Compound  System  Functional  Remark  Result
Si0.5Ge0.5(100)-p(2×2) (clean, asymmetric-dimer model)  N atom (bonded to 3 H, and to Si of the surface) of intact adsorbed NH3, 0.82 nm⁻² coverage  r²SCAN+rVV10  one random arrangement of the alloy  bond length N-H 1.02 Å; bond length N-Si (to the surface) 1.96 Å; height above the adsorbate-free surface's top heavy atom 1.0 Å
bare Cu(111)  N atom (bonded to H and 2 C, and to Cu of the surface) of intact adsorbed HNEt2, coverage 1.14 per nm²  r²SCAN+rVV10  -  bond length N-H 1.02 Å; shortest bond length N-C 1.48 Å; longest bond length N-C 1.49 Å; bond length N-Cu (to the surface) 2.13 Å; height above the adsorbate-free surface's top heavy atom 2.3 Å
β-Si3N4(0001) with 6.0 OH and 6.0 NH per nm²  surface N atom (bonded to H and Si, and to O of the adsorbate; donating an H bond to O; 1.3 Å below the adsorbate-free surface's top heavy atom) beside adsorbed atomic O, coverage 0.67 per nm²  r²SCAN+rVV10  the surface is metastable, as it has a lower form; a bond of the surface opens  bond length N-H 1.01 Å; bond length N-Si 1.72 Å; bond length N-O (to the adsorbate) 1.44 Å; hydrogen-bond length from H to its acceptor (donated to O) 2.13 Å
hydroxylated α-Al2O3(1-102) (4.1 terminal OH/nm², 4.1 bridging OH/nm²)  N atom (bonded to 2 H and C, and to Al of the surface; donating 2 H bonds to O) of intact adsorbed aniline, 0.82 nm⁻² coverage  r²SCAN+rVV10  -  bond length N-H 1.03 Å; bond length N-C 1.43 Å; bond length N-Al (to the surface) 2.03 Å; shortest hydrogen-bond length from H to its acceptor (donated to O) 1.81 Å; height above the adsorbate-free surface's top heavy atom 0.3 Å
pristine TiN(100)  N atom (bonded to 2 H and C, and to Ti of the surface) of intact adsorbed MeNH2, 0.86 nm⁻² coverage  r²SCAN+rVV10  -  bond length N-H 1.02 Å; bond length N-C 1.47 Å; bond length N-Ti (to the surface) 2.28 Å; height above the adsorbate-free surface's top heavy atom 2.2 Å
aminated monoclinic HfO2(001) with 3.8 × 10¹⁴ cm⁻² bridging NH2 and 3.8 × 10¹⁴ cm⁻² bridging OH  surface N atom (bonded to 2 H and 2 Hf, and to Hf of the adsorbate; level with the adsorbate-free surface's top heavy atom) beside intact adsorbed Hf(NMe2)4, 0.95 nm⁻² coverage  r²SCAN+rVV10  the surface is metastable, as it has a lower form; at best metastable, as a reacted form is lower  bond length N-H 1.02 Å; shortest bond length N-Hf 2.29 Å; longest bond length N-Hf 2.32 Å; bond length N-Hf (to the adsorbate) 2.77 Å
SiO2(101) (α-cristobalite, single SiOH: 4.9 nm⁻²)  N atom (in a molecule with no bond to the surface; bonded to H, N and C; accepting an H bond from O) of intact adsorbed tBuNHNH2, 0.61 nm⁻² coverage  r²SCAN+rVV10  -  bond length N-H 1.02 Å; bond length N-N 1.43 Å; bond length N-C 1.49 Å; hydrogen-bond length from H to its acceptor (accepted from O) 1.71 Å; height above the adsorbate-free surface's top heavy atom 1.8 Å